| crystal | symmetry | system | functional | remark | result |
|---|---|---|---|---|---|
| rutile SnO2 | P42/mnm | Hg on Sn's site, net spin 2 μB at charge 0 and 1 μB at charge -1 | HISS | such barriers missed their lab check, and real ones can be far lower | Marcus capture barrier (electron capture at charge 0) 0.41 eV; classical capture barrier from the configuration-coordinate curves (hole capture at charge -1) 0.48 eV; Marcus capture barrier (hole capture at charge -1) 0.37 eV |
| selenium-doped GaSb (F-43m) with a dopant concentration of 2.7×10²⁰ atoms/cm³ (1.56% of the antimony replaced) | - | ordered neutral dopants, r2SCAN+rVV10 lattice parameters of the pristine host, spin-orbit coupling neglected | TASK on r2SCAN geometries | not checked against measurements; the sampled k-points may miss some valleys | Fermi level above the conduction band edge (undoped host with as many electrons in jellium) 0.427 eV |
| zinc-blende Si0.5Ge0.5 | F-43m, cubic | Zn substituting for Si, ordered alloy, spin-1 center in the 0 charge state, nearly C_3v symmetric | PBEsol on HSE06 geometries | probably depends on the cell's size | net spin on all the Ge atoms 1.07 electrons; net spin on all the Si atoms 0.82 electrons; net spin on all the Zn atoms 0.11 electrons |
| HF/H3PO4-mediated aqueous cleavage of the B-O bond, borosilicate glass cluster model B(OH)F-OSi(OH)3 | - | with 3 extra water molecules treated explicitly, 1 mol L⁻¹ preassembled etchant, via an associative pathway | r2SCAN-D4/SMD//B3LYP-D4 | this method missed its lab check; no saddle was found, so a constrained structure stands in for it | Gibbs energy of the third transition state relative to the separated reactants (B-O breaks and 2 H transfers, 25 °C) 23.0 kJ/mol |
| nickel monoaluminide (NiAl) | Pm-3m, cubic | Cl on one Ni site paired with O displaced from the center of a second, vacant Ni site, CsCl-type, supercell with 108 lattice sites, 2.65 Å apart after relaxation, sites 2.86 Å apart in the perfect lattice, 2 host neighbours in common, O next to 4 Al and 1 Ni atoms | r2SCAN meta-GGA | - | change in the relaxation volume on pairing 0.7 Å³; largest displacement of a host atom 0.32 Å; Bader charge of Cl -1.20 e; shortest Cl-Al distance 2.34 Å; displacement of Cl off the lattice site 0.54 Å; Bader charge of O -1.69 e |
| gas-phase oxidative-addition pathway from Pt(CH2CHCH2)2 + GeH4 to PtH(CH2CHCH2)2(GeH3) | - | - | r2SCAN-D4//ωB97X-D3(BJ) | the same calculation in ωB97M-V missed its lab check on transition metals' reaction enthalpies | reaction enthalpy at 298 K -22.2 kJ/mol |
| intermediate in the aqueous oxidation of the Si-Si bond of Si(SiH3)(OH)2-SiH3 (a cluster model of silicon) by H2O2 | - | 1 further explicit water, etchant at 1 mol/L, multistep oxidation; at this point: adduct | ωB97M-V/SMD//B3LYP-D4 | - | Si-Si Wiberg bond order (bond to the leaving group) 0.81; intrinsic atomic orbital charge on the central Si 1.13 e; intrinsic atomic orbital charge on the leaving Si 0.26 e |
| Ga2O3 in the amorphous state | - | O atom (bonded to 3 Ga; 2.97 Å from the defect) at an O vacancy (charge +2; the missing O was bonded to 3 Ga; nearest metals Ga at 2.0 Å, Ga at 2.2 Å, Ga at 2.6 Å, Ga at 3.1 Å and Ga at 3.4 Å) | LAK on r2SCAN geometries | such values missed their lab check; a learned potential made the glass | quadrupole coupling C_Q of ¹⁷O 4.34 MHz |